DFT results

A-type La2O3, Co substitutional on La (Co_La), μ_tot(q = -1) = 3 μB, μ_tot(q = -2) = 2 μB, q = -2 in a metastable atomic configuration / DD-r²SCAN (remark: it has rearranged away from the named sites) / generalized coordinate change ΔQ, charge states -1/-2: 6.99 amu^½ Å / largest atomic displacement between the -1 and -2 charge states: 0.79 Å
amorphous SiO2 with an areal fluorine density of 4.1 atoms/nm², etch step (*O)2SiF2 + H2O(g) → (*O)SiF2(OH) + *OH (H2O breaking the Si-O back bond; once the site has reacted with 1 HF), fourfold-coordinated Si, initially 1.56/1.57 Å from its F neighbors and 1.60/1.60 Å from its O neighbors, 1.60 Å bond dissociates, 1.45 nm² simulation cell / HSE06-D3(BJ)//r²SCAN+rVV10 with a ωB97M-V cluster correction (remark: r2SCAN+rVV10 missed its lab check on barriers; one patch of a glass that a learned potential made; one site of one small amorphous model; the surface is metastable, as it has a lower form) / energy barrier from the adsorbed reactants to the transition state: 1.22 eV / relative TS energy (separated reactants = 0): 0.80 eV / backward barrier: 1.16 eV